First-principles data

With r²SCAN, we obtain for α-PbF2 (space group Pnma) a dNN(Pb–F) of 2.41 Å.
Calculations on C12H18MoN4O4 (space group Cc) with r2SCAN+rVV10 yield a dNN(H–C) of 1.08 Å, a dNN(N–C) of 1.33 Å, a smallest nitrogen–nitrogen separation d_min of 1.34 Å, a dNN(C–O) of 1.40 Å and a dNN(Mo–O) of 1.71 Å.
Calculations on BiCuPdSe3 (space group P2_12_12_1) with r²SCAN yield a dNN(Cu–Se) of 2.38 Å, a dNN(Pd–Se) of 2.46 Å and a dNN(Bi–Se) of 2.77 Å.
With r²SCAN, we obtain for SrPt2AlSn (space group P2_1/m) a dNN(Pt–Al) of 2.55 Å, a dNN(Pt–Sn) of 2.66 Å and a dNN(Sr–Pt) of 3.31 Å.
Calculations on Sr3IrO6 (space group P1) with r²SCAN yield a dNN(Ir–O) of 1.88 Å and a dNN(Sr–O) of 2.33 Å.
Calculations on TlSr(CO3)2 (space group C2/c) with r²SCAN yield a dNN(C–O) of 1.26 Å, a dNN(Tl–O) of 2.45 Å and a dNN(Sr–O) of 2.56 Å.
With r²SCAN, we obtain for Rb2WF8 (space group Imm2) a dNN(W–F) of 1.90 Å and a dNN(Rb–F) of 2.80 Å.
Calculations on CuAu2Te4 (space group C2/m) with r²SCAN yield a dNN(Cu–Au) of 2.73 Å, a dNN(Cu–Te) of 2.76 Å and a dNN(Au–Te) of 2.82 Å.
With r²SCAN, we obtain for Ba8Bi4Zr3O24 (space group I4/mmm) a dNN(Bi–O) of 2.00 Å, a dNN(Zr–O) of 2.08 Å and a dNN(Ba–O) of 2.82 Å.
With r2SCAN+rVV10, we obtain for RbV2PS10 (space group Pc) a dNN(P–S) of 1.98 Å, a smallest sulfur–sulfur separation d_min of 2.00 Å, a dNN(V–S) of 2.38 Å and a dNN(Rb–S) of 3.35 Å.
With r²SCAN, we obtain for Rb2CrF8 (space group C2/m) a dNN(Cr–F) of 1.73 Å, a smallest fluorine–fluorine separation d_min of 1.97 Å and a dNN(Rb–F) of 2.74 Å.
Calculations on Ba2MgIr2Ga (space group Ibam) with r²SCAN yield a dNN(Ir–Ga) of 2.54 Å, a dNN(Mg–Ir) of 2.70 Å and a dNN(Ba–Ir) of 3.16 Å.
Calculations on Na2SnTeO6 (space group P2_1/c) with r²SCAN yield a dNN(Te–O) of 1.92 Å, a dNN(Sn–O) of 2.05 Å and a dNN(Na–O) of 2.30 Å.
Calculations on Co6Ge2B (space group Amm2) with r²SCAN yield a dNN(Co–B) of 2.04 Å and a dNN(Co–Ge) of 2.39 Å.
Calculations on Sr2ZrVO6 (space group Pnma) with r2SCAN+U yield a dNN(V–O) of 1.85 Å, a dNN(Zr–O) of 2.03 Å and a dNN(Sr–O) of 2.76 Å.
Calculations on CePa2Pu3P6 (space group C2/m) with r²SCAN yield a dNN(Pa–P) of 2.81 Å, a dNN(Pu–P) of 2.82 Å and a dNN(Ce–P) of 2.89 Å.
With r2SCAN+rVV10, we obtain for C19H16N2O4 (space group P1) a dNN(H–O) of 1.00 Å, a dNN(C–H) of 1.08 Å, a dNN(C–O) of 1.25 Å, a dNN(C–N) of 1.34 Å and a smallest carbon–carbon separation d_min of 1.35 Å.
With r2SCAN+U+rVV10, we obtain for K2VBr4 (space group Cmmm) a dNN(V–Br) of 2.68 Å and a dNN(K–Br) of 3.21 Å.
With r2SCAN+rVV10, we obtain for LiTlNpSe3 (space group Cmcm) a dNN(Li–Se) of 2.50 Å, a dNN(Np–Se) of 2.83 Å and a dNN(Tl–Se) of 3.24 Å.
Calculations on Cs2VI5Cl (space group Cm) with r2SCAN+U+rVV10 yield a dNN(V–Cl) of 2.26 Å, a dNN(V–I) of 2.72 Å and a dNN(Cs–Cl) of 3.78 Å.
With r²SCAN, we obtain for Cs3SrCu2(SCN)7 (space group I-42m) a dNN(C–N) of 1.17 Å, a dNN(C–S) of 1.64 Å, a dNN(Cu–S) of 2.30 Å, a dNN(Sr–N) of 2.71 Å, a dNN(Cs–N) of 3.16 Å and a dNN(Cs–C) of 3.61 Å.
With r2SCAN+rVV10, we obtain for RbCeCdS3 (space group Cmcm) a dNN(Cd–S) of 2.48 Å, a dNN(Ce–S) of 2.87 Å and a dNN(Rb–S) of 3.35 Å.
With r²SCAN, we obtain for La2MnSi2 (space group C2/m) a smallest silicon–silicon separation d_min of 2.45 Å, a dNN(Mn–Si) of 2.54 Å and a dNN(La–Si) of 3.07 Å.
Calculations on SrCuS2 (space group P4/nmm) with r²SCAN yield a dNN(Cu–S) of 2.32 Å and a dNN(Sr–S) of 2.96 Å.